Hf2AuNiCu2In2 in P-4m2
functional: r2SCAN meta-GGA
cell volume per atom: 17 Å³/atom

C8H32N4O16P4 in I-4, at 4 GPa
functional: optB86b-vdW
conduction-band effective mass: 1.22 m_0

WB in I41/amd, on the lattice of MnB
functional: PET-OMat-S (machine-learned potential)
elastic stiffness coefficient c44: 418.1 GPa
ν_VRH: 0.299
isotropic aggregate VP: 8.337 km s⁻¹
transverse acoustic velocity vT in polycrystalline form: 4.466 km s⁻¹
Debye temperature derived from elastic moduli: 733.0 K

SrTa7O9 in P4/mmm
functional: HSE06 hybrid DFT
lowest Γ-point phonon frequency excluding acoustic modes (imaginary reported as negative): 40.20 cm^-1